We ran r2SCAN+U on Co1 F6 Sn1 in R-3 and found that its net spin moment is 0.0 Bohr magnetons per atom.
We ran r2SCAN+U on Ba1 Cr2 O4 in Pmmn and found that its net spin moment is 0.0 Bohr magnetons per atom.
We ran r²SCAN on Ba3Cu3Sc4O12 in I4/mcm and found that its net spin moment is 0.1 Bohr magnetons per atom.
When NiSeO4·H2O in C2/c is calculated with r2SCAN+U, the net spin moment is 0.0 Bohr magnetons per atom.
We ran r²SCAN on As2 Cu1 Yb1 in P4/nmm and found that its net spin moment is 0.0 Bohr magnetons per atom.
We ran r2SCAN+U on O12 P3 Ta1 V1 in R3c and found that its net spin moment is 0.1 Bohr magnetons per atom.
When AlCrRhO6 in P42nm is calculated with r²SCAN, the net spin moment is 0.0 Bohr magnetons per atom.
We ran r²SCAN on Sr2LaIrO6 in P21/c and found that its net spin moment is 0.2 Bohr magnetons per atom.
We ran r2SCAN+U on Ga1 La2 Mn1 O6 in P2_1/c and found that its net spin moment is 0.4 Bohr magnetons per atom.
When Ba1 Ce1 I4 in C2/c is calculated with r2SCAN+U, the net spin moment is 0.0 Bohr magnetons per atom.
When Ca1 F5 Mn1 in C2/c is calculated with r2SCAN+U, the net spin moment is 0.0 Bohr magnetons per atom.
We ran r2SCAN+U+rVV10 on Br3 Cs1 V1 in P6_3/mmc and found that its net spin moment is 0.0 Bohr magnetons per atom.
We ran r²SCAN on Ca3 Mn1 N4 in Pnma and found that its net spin moment is 0.1 Bohr magnetons per atom.
We ran r2SCAN+U on F6 Ga1 Mo1 in R-3 and found that its net spin moment is 0.4 Bohr magnetons per atom.
We ran r²SCAN on Ag2 O8 Pt3 in C2/m and found that its net spin moment is 0.2 Bohr magnetons per atom.
When Ce2 O5 S2 Ti2 in I4/mmm is calculated with r²SCAN, the net spin moment is 0.2 Bohr magnetons per atom.
When O9 Sr3 Ti2 V1 in C2/m is calculated with r2SCAN+U, the net spin moment is 0.0 Bohr magnetons per atom.
When F5 Mn1 Sr1 in C2/c is calculated with r2SCAN+U, the net spin moment is 0.0 Bohr magnetons per atom.
We ran r²SCAN on Ir1 O5 Sr2 in Pnma and found that its net spin moment is 0.0 Bohr magnetons per atom.
We ran r2SCAN+U on Ca1 F6 Mo1 in R-3 and found that its net spin moment is 0.2 Bohr magnetons per atom.
When tetragonal La2CoO4 in I4/mmm is calculated with r2SCAN+U, the net spin moment is 0.0 Bohr magnetons per atom.
We ran r2SCAN+U on TaVO4 in C2/m and found that its net spin moment is 0.0 Bohr magnetons per atom.
When B1 Ge3 V5 in P6_3/mcm is calculated with r²SCAN, the net spin moment is 0.0 Bohr magnetons per atom.
We ran r²SCAN on Ge1 S4 Te4 V4 in F-43m and found that its net spin moment is 0.0 Bohr magnetons per atom.
When Bi2Ru2O7 pyrochlore is calculated with r²SCAN, the net spin moment is 0.0 Bohr magnetons per atom.
We ran r2SCAN+U on cubic Sr2NiMoO6 and found that its net spin moment is 0.0 Bohr magnetons per atom.
Measurements on C1 Fe2 (ε) find a saturation moment per atom of 1.15 μB. We ran r²SCAN on C1 Fe2 in Pnnm and found that its net spin moment is 1.3 Bohr magnetons per atom.
We ran r²SCAN on Ba2 Cu2 La2 O11 Ti2 in P4/mmm and found that its net spin moment is 0.0 Bohr magnetons per atom.
When Co5 Ni1 S8 in F-43m is calculated with r²SCAN, the net spin moment is 0.1 Bohr magnetons per atom.
We ran r2SCAN+rVV10 on As2 Ba2 Mn1 in Ibam and found that its net spin moment is 0.0 Bohr magnetons per atom.
We ran r²SCAN on O2 S1 Yb2 in P-3m1 and found that its net spin moment is 0.0 Bohr magnetons per atom.
When Mn(C4H4N2)2(SeCN)2 in C2/m is calculated with r2SCAN+rVV10, the net spin moment is 0.0 Bohr magnetons per atom.